First-principles data

* NaAlS<sub>2</sub> [R-3m, rhombohedral], fixed AgAlS<sub>2</sub> cell: DD-r2SCANH+SOC computed band gap 3.30 eV
* MgCdHg<sub>2</sub>Te<sub>4</sub> [I-42m, tetragonal]: DFT-LDA computed band gap 0.24 eV
* TlAgMnSnI<sub>6</sub> [R3, rhombohedral]: TASK computed band gap 2.53 eV
* ordered InP<sub>0.2</sub>As<sub>0.8</sub> [Imm2, orthorhombic]: r2SCAN meta-GGA computed band gap 0.24 eV
* Ga<sub>4</sub>Al<sub>3</sub>NAs<sub>6</sub> [R3m, rhombohedral], fixed Ga<sub>4</sub>Al<sub>3</sub>NP<sub>6</sub> cell: GW (G0W0@HSE06) computed band gap 0.95 eV
* Li<sub>2</sub>Sn<sub>2</sub>Te<sub>3</sub> [P2<sub>1</sub>/c, monoclinic]: DFT (PBEsol) computed band gap 0.00 eV
* sodium octafluorotantalate [C2/c, monoclinic], +1% (100) biaxial strain: HSE06 hybrid DFT computed band gap 7.11 eV
* TiWCo<sub>4</sub>Ag<sub>2</sub> [P-4m2, tetragonal]: TM computed band gap 0.00 eV
* Hf<sub>7</sub>AlC<sub>2</sub>N<sub>2</sub> [Pmm2, orthorhombic]: r2SCAN meta-GGA computed band gap 0.00 eV
* Rb<sub>2</sub>KAg<sub>3</sub>Sb<sub>2</sub> [R-3m, rhombohedral], +1% (10-10) biaxial strain: HSE06 hybrid DFT computed band gap 1.85 eV
* YWF<sub>6</sub> [Fm-3m, cubic], +1% equibiaxial strain in (001), other strain components zero: DFT (PBEsol) computed band gap 0.00 eV
* BaHgZn2 [R3m]: HSE06 hybrid DFT computed band gap 0.00 eV